Calculated properties

1. NbVCN (space group Pmm2): PBE mean atomic volume 10.1 Å³/atom
2. Cu2InAlO4 (copper indium aluminum oxide) (space group P-3m1), -0.8% biaxial strain in the (0001) plane: SevenNet-0+D3(BJ) (machine-learned potential) mean atomic volume 11.7 Å³/atom